Calculations on CH3C(C)O* + O* -> CH2C(C)O* + OH* on Ru (10-15) with optB88-vdW//rev-vdW-DF2 (remark: not checked against measurements) yield a surface reaction energy ΔE, each adsorbate in its own cell of 0.07 eV.
Calculations on Al(CH3)(ads) → Al(ads) + CH3(ads) on Mo(111) with RPBE//rev-vdW-DF2 (remark: this method puts whole depositions too far uphill) yield a surface reaction energy ΔE, each adsorbate in its own cell of -0.09 eV.